{"formula": "m-zirconium oxide", "case": "Mn interstitial", "xc": "DFT (r2SCAN)", "dNN(Mn–O) at q = +4 [angstrom]": 1.83, "dNN(Mn–O) at q = +3 [angstrom]": 1.85, "dNN(Mn–O) at q = -1 [angstrom]": 1.91, "dNN(Mn–O) at q = -2 [angstrom]": 1.94}
{"formula": "anatase (titania)", "case": "Mn interstitial", "xc": "hybrid DFT (HSE06)", "remark": "this charge state isn't settled", "dNN(Mn–O) at q = +7 [angstrom]": 1.66, "dNN(Mn–O) at q = +4 [angstrom]": 1.77, "dNN(Mn–O) at q = +3 [angstrom]": 1.84, "dNN(Mn–O) at q = +1 [angstrom]": 1.99}